| Formula | Space group | Theory | Remark | LaAu<sub>4</sub>–LaPt<sub>4</sub> mixing energy (I4/mmm endmembers as reference) [meV per atom] |
|---|---|---|---|---|
| AuLaPt<sub>3</sub> | Imm2, #44 | optB88-vdW | doubtful: it includes the strain energy of another functional's geometry | 4.535 |
| LaPt2Au2 | Immm | LDA | doubtful: it includes the strain energy of another functional's geometry | -20.89 |